{"formula": "ferropseudobrookite (FeTi2O5)", "xc": "r²SCAN+U", "maximum local magnetic moment [μ_B]": 3.40, "Js [T]": 0.00, "FM stabilisation energy against the most favourable competing order [meV per magnetic atom]": -13}
{"formula": "triclinic Mn13Ge2", "sg": "P-1, triclinic", "xc": "DFT (r2SCAN)", "maximum local magnetic moment [μ_B]": 3.78, "Js [T]": 0.00, "spin polarization ratio at the Fermi energy (absolute value) [%]": 0.00, "FM stabilisation energy against the most favourable competing order [meV per magnetic atom]": -148}